Calculated properties

r²SCAN on HSE06 geometries predicts that B on the Al site adjacent to the N self-interstitial in AlN (charge 0, spin 1/2, about Cs symmetry, nucleus: N with 1 B at 1.64 Å and 3 Al at 1.91 to 1.95 Å, 2.59 Å from the atom with the most spin, mean of 2 alike) (remark: in a test radical the isotropic part was over 25% off the all-electron value) has an isotropic ¹⁴N hyperfine coupling a of 7.37 MHz and an axial ¹⁴N hyperfine coupling b (A∥ = a + 2b) of 1.52 MHz.
DD-PBE0 on HSE06 geometries gives Cr on the B site in c-BN (charge 0, spin 3/2, about C2v symmetry, nucleus: N with 3 B at 1.49 to 1.53 Å and 1 Cr at 1.81 Å, 1.81 Å from the atom with the most spin, mean of 2 alike) an isotropic ¹⁴N hyperfine coupling a of -1.41 MHz, an axial ¹⁴N hyperfine coupling b (A∥ = a + 2b) of 1.11 MHz, a quadrupole coupling eQVzz/h of ¹⁴N of -2.52 MHz and a net spin on the atom (in its Voronoi cell) of 0.053 electrons.
PBEsol on HSE06 geometries gives In on the Ga site adjacent to Li on the Ga site in GaN (charge 0, spin 1, about C1 symmetry, nucleus: N with 3 Ga at 1.94 to 1.96 Å and 1 Li at 2.26 Å, with the most spin) an isotropic ¹⁴N hyperfine coupling a of 6.47 MHz, an axial ¹⁴N hyperfine coupling b (A∥ = a + 2b) of 10.2 MHz, a quadrupole coupling eQVzz/h of ¹⁴N of 1.39 MHz and a net spin on the atom (in its Voronoi cell) of 0.457 electrons.